First-principles data

AuAl (space group Pnma, orthorhombic), Ga at the Au position, 25% Ga doping | DFT-PBEsol (remark: doubtful: the cells may differ in a second way, such as a distortion that only some of them made, so their differences needn't come from the stated change) | density of states within about 0.4 eV of the Fermi level: 0.269 states/eV per atom
La2Au4AgGa3 (space group C222), Co substituting for Au (site 2 of 3), 1 in 12 | DFT-PBEsol | density of states within about 0.4 eV of the Fermi level: 0.589 states/eV per atom | spin polarisation near the Fermi level: -0.96 % | net spin moment of the cell: 0.723 μB | largest spin moment on one atom: 0.788 μB
YSc6Se8 (space group I4/mmm, tetragonal), I at the Se position (6-fold site), substitution level 1/16 | DFT (LDA) | density of states within about 0.4 eV of the Fermi level: 0.441 states/eV per atom
ZrRh3Ge2 (space group P63/mmc, hexagonal), Si at the Ge position, substitution level 1/12 | SCAN | density of states within about 0.4 eV of the Fermi level: 0.303 states/eV per atom
Ga2Al (space group P4/mmm, tetragonal), Cd at the Ga position, substitution level 1/36 | DFT-HSE06 | density of states within about 0.4 eV of the Fermi level: 0.348 states/eV per atom
BaMgAgGe2 (space group I-4m2, tetragonal) | DFT-PBEsol | density of states within about 0.4 eV of the Fermi level: 0.271 states/eV per atom
V4Cr (space group R-3m, rhombohedral) | r2SCAN+rVV10 | density of states within about 0.4 eV of the Fermi level: 1.259 states/eV per atom
AgCu2O4 (space group P-1, triclinic), Cd at the Cu position (site 1 of 2), 25% Cd doping | DFT (LDA) | density of states within about 0.4 eV of the Fermi level: 0.406 states/eV per atom